Computed values

formula & symmetry & case & functional & result \\
\hline
(110)-oriented AgCd$_{2}$InSe$_{4}$ surface & I$\bar{4}$2m & Cd$_{2}$Se$_{2}$-terminated, with AgInSe$_{2}$ beneath and, on the other side, AgInSe$_{2}$-terminated, with Cd$_{2}$Se$_{2}$ beneath & r2SCAN+rVV10 & averaged surface energy E$_{surf}$ 0.47 J/m^2; average tensile surface stress (τ$_{11}$ + τ$_{22}$)/2 0.4 N/m \\
Heusler ScCu2In & Fm-3m & (100) surface, ending in ScIn over 2 Cu and, on the other side, ending in 2 Cu over ScIn & r²SCAN & averaged surface energy E$_{surf}$ 1.63 J/m^2; average tensile surface stress (τ$_{11}$ + τ$_{22}$)/2 1.9 N/m \\
(101)-oriented chalcopyrite ZnGeSb$_{2}$ surface & - & terminated by half a layer of Sb, with Zn, Sb and Ge beneath & r2SCAN+rVV10 & averaged surface energy E$_{surf}$ 0.73 J/m^2; surface LUMO depth below the bulk conduction band minimum 0.22 eV; average tensile surface stress (τ$_{11}$ + τ$_{22}$)/2 1.3 N/m \\
Pd2ZrIn & Fm-3m & (111) surface, ending in In over Pd and, on the other side, ending in Pd over Zr & r²SCAN & averaged surface energy E$_{surf}$ 1.64 J/m^2; average tensile surface stress (τ$_{11}$ + τ$_{22}$)/2 0.8 N/m \\
(10$\bar{1}$1)-oriented Fe$_{3}$Al$_{9}$Si surface & P6$_{3}$/mmc & Al-terminated, with 2 Al beneath and, on the other side, terminated by 2 Al, with Fe$_{2}$Si beneath & r²SCAN & averaged surface energy E$_{surf}$ 1.62 J/m^2; average tensile surface stress (τ$_{11}$ + τ$_{22}$)/2 1.5 N/m \\
(10$\bar{1}$1)-oriented Ti$_{8}$Al$_{4}$CO$_{3}$ surface & P$\bar{3}$m1 & Ti-terminated, with Al, Ti, C, Ti, Al, O and Ti beneath and, on the other side, Al-terminated, with Ti, Ti, Al, O and Ti beneath & r²SCAN & averaged surface energy E$_{surf}$ 1.76 J/m^2; average tensile surface stress (τ$_{11}$ + τ$_{22}$)/2 1.4 N/m \\
famatinite (Cu$_{3}$SbS$_{4}$) & - & (110)-oriented surface, CuSbS$_{2}$-terminated, with S beneath and, on the other side, S-terminated, with 2 Cu beneath & r²SCAN & averaged surface energy E$_{surf}$ 0.34 J/m^2; average tensile surface stress (τ$_{11}$ + τ$_{22}$)/2 0.6 N/m \\
Nb4CrSi3 & I4/mcm & (110) surface, ending in Cr2Si2 over 2 Nb and, on the other side, ending in 2 Nb over Si & r²SCAN & averaged surface energy E$_{surf}$ 2.44 J/m^2; average tensile surface stress (τ$_{11}$ + τ$_{22}$)/2 1.8 N/m \\